First-principles data

Within GGA-PBEsol, Ti2PdAg (Fm-3m) is found to have an average volume per atom of 16 Å^3/atom.

Within PET-OMat-S (machine-learned potential), monoclinic Pt4Pd4MgCd (C2/m) is found to have an average volume per atom of 16 Å^3/atom.

Within HSE, trigonal RbMgInBr6 (P312) is found to have an average volume per atom of 36 Å^3/atom.

monoclinic HgZn3TeS3 (Cm) was studied in HSE, where its average volume per atom equals 24 Å^3/atom.